Simulation summary

Compound & System & Functional & Remark & Base-10 logarithm of the TiN(100)-to-HfO2 uptake rate ratio at 150 °C & Base-10 logarithm of the TiN(100)-to-HfO2 uptake rate ratio at 250 °C & Base-10 logarithm of the TiN(100)-to-HfO2 uptake rate ratio at 350 °C \\
\hline
bare TiN(100) vs. amorphous HfO2 (6.7 OH nm⁻²) & initial uptake of tetrakis(dimethylamido)hafnium after the inhibitor butanal (100 Pa; a full layer wherever it stays), precursor gas at 10 Pa & transition-state theory on rev-vdW-DF2//r2SCAN+rVV10 (no better than guessing on published processes) & this method missed its lab check on sticking probabilities; first steps on ideal surfaces, not a film's selectivity; one patch of a glass that a learned potential made; this approach missed its lab check on selectivity; uptake on HfO2 is rough; uptake on TiN(100) may be too low & -51.9 & -44.1 & -38.7 \\